We ran DFT (PBE) on the GaIn2As2Sb(11-20) surface (space group P3m1, no. 156) (t_film = 6.6 Å) and found that its surface formation energy is 0.39 J/m2.
We ran PBE+D3 on the SnO2(100) surface (space group I4/m, no. 87) (t_film = 16.2 Å) (remark: doubtful: it includes the strain energy of another functional's geometry) and found that its surface formation energy is 0.89 J/m2.
When the (100) surface of RuVO4 (space group Cmmm) (6.5 Å film) is calculated with SevenNet-l3i5 (machine-learned potential), the surface formation energy is 0.92 J/m2.
When the MoTiN2(10-10) surface (space group P-3m1, no. 164) (t_film = 4.9 Å) is calculated with DFT-LDA, the surface formation energy is 2.33 J/m2.